Calculated properties

According to r2SCAN, Ba(IO3)2 [C2/c] has an E(VB) − E(VB−1) of 0.02 eV.

At the r2SCAN level, BaGaPO [#156] shows an E(VB) − E(VB−1) of 0.00 eV.

At the r2SCAN+rVV10 level, C15H14Cl2 [#2] shows an E(VB) − E(VB−1) of 0.00 eV.

According to r2SCAN+rVV10, KIn5Br6 [#12] has an E(VB) − E(VB−1) of 0.44 eV.